Calculated properties

When rhombohedral LiAgMn2Br6 (No. 146) is calculated with HSE06 hybrid DFT, the magnitude of the largest Mn magnetic moment within atomic spheres is 4.54 μ_B. We ran r2SCAN meta-GGA on CoAl4 (Cmmm) and found that its reflectance dip wavelength is 420 nm and its R_min at the reflectivity dip is 53 %. When monoclinic MgZrAu6 (No. 12) is calculated with r2SCAN meta-GGA, the occupation n_4d per Zr atom is 3.2, the centroid of the occupied Zr 4d PDOS (EF = 0) is -3.08 eV, the occupation n_5d per Au atom is 9.7 and the centroid of the occupied Au 5d PDOS (EF = 0) is -4.88 eV. When monoclinic C7H14AgF3O3S4Si (No. 4) is calculated with r2SCAN+rVV10, the cell volume per atom is 11.2 A^3/atom. When orthorhombic CsLaCuF6 (No. 74) is calculated with r2SCAN+U, the cell volume per atom is 17.6 A^3/atom. When tetragonal FrF2 (No. 139) is calculated with r2SCAN meta-GGA, the minimum F–F interatomic distance is 1.97 Å and the minimum Fr–F interatomic distance is 3.01 Å. We ran r2SCAN meta-GGA on monoclinic La3Al2Ge4 (No. 12) and found that its intraband plasma frequency is 3.70 eV, its Fermi velocity vF (rms) is 5.69 ×10⁵ m/s, its ρλ is 21.5 ×10⁻¹⁶ Ω m², its min. plasma freq. is 2.92 eV, its Drude plasma energy (maximum over directions) is 4.04 eV and its product of bulk resistivity and mean free path (ρ0λ) along the optimal axis is 18.1 ×10⁻¹⁶ Ω m². When hexagonal TmPtIn (No. 189) is calculated with r2SCAN meta-GGA, the occupation n_5d per Tm atom is 2.0, the centroid of the occupied Tm 5d PDOS (EF = 0) is -2.72 eV, the occupation n_5d per Pt atom is 9.0, the centroid of the occupied Pt 5d PDOS (EF = 0) is -3.47 eV, the occupation n_5s per In atom is 1.1 and the centroid of the occupied In 5s PDOS (EF = 0) is -6.10 eV. We ran r2SCAN shifted to the HSE06 gap on rhombohedral RbRuF6 (rubidium hexafluororuthenate(V)) (No. 166) and found that its lowest photon energy with direct absorption coefficient α_dir ≥ 1 μm⁻¹ is 3.93 eV, its calculated offset of the absorption onset above the band gap is 0.00 eV, its lowest photon energy with direct absorption coefficient α_dir ≥ 10 μm⁻¹ is 3.95 eV, its absorption coefficient at 589 nm from direct transitions is 0.00 per μm and its ideal solar cell efficiency η (thickness L = 0.5 μm, direct absorption) is 0.1 %. When rhombohedral InSiTe (No. 166) is calculated with r2SCAN+rVV10, the EFG Vzz (Te) is -1.07 ×10²¹ V/m² and the quadrupole asymmetry parameter for tellurium is 0.00. When tetragonal Ni6InTe2 (No. 107) is calculated with r2SCAN meta-GGA, the ΔHf is -0.11 eV per atom. We ran r2SCAN meta-GGA on orthorhombic Y4N3F (No. 65) and found that its ΔHf is -2.12 eV per atom. When Sc2MgIr2 (Immm) is calculated with r2SCAN meta-GGA, the CIE L* is 75, the a* is 0.00, the b* value is 2 and the CIELAB chroma C* is 2. We ran r2SCAN meta-GGA on tetragonal Pt9In2Sn (No. 123) and found that its Bader volume averaged over Pt sites is 17.3 Å³, its Bader volume averaged over In sites is 12.8 Å³ and its Bader volume averaged over Sn sites is 13.4 Å³. We ran r2SCAN meta-GGA on monoclinic CaNi3P2 (No. 12) and found that its interband contribution to ε2 at 0.5 eV is 51, its interband contribution to ε2 at 0.75 eV is 32, its interband contribution to ε2 at 1 eV is 27, its interband contribution to ε2 at 1.25 eV is 27, its interband contribution to ε2 at 1.5 eV is 22 and its interband contribution to ε2 at 2 eV is 16. When monoclinic Sc2Co2Si (No. 15) is calculated with r2SCAN meta-GGA, the rigidity modulus is 52.2 GPa, the modulus of elasticity is 137 GPa, the negative ratio of transverse to axial strain is 0.32, the density ρ is 5.16 g/cm^3, the hydrostatic bulk modulus is 123 GPa and the universal anisotropy index (5G_V/GR + KV/KR − 6) is 0.41.